{"formula": "In1 P1", "case": "boron atom occupying an indium lattice site (B(In))", "xc": "DD-RSH-CAM", "shortest B–P separation, defect charge 0 [Å]": 2.10, "B dopant offset from the lattice site at q = 0 [Å]": 0.04}
{"formula": "In4AsP3", "sg": "P-43m", "case": "interstitial B, an ordered alloy", "xc": "HSE06 hybrid DFT", "shortest B–P separation, defect charge +3 [Å]": 1.93, "shortest B–P separation, defect charge +1 [Å]": 1.73}